Crystal & Space group & Theory & Compression modulus [GPa] \\
\hline
Sc3TiO6 & Ia-3 & DFT (r2SCAN) & 187 \\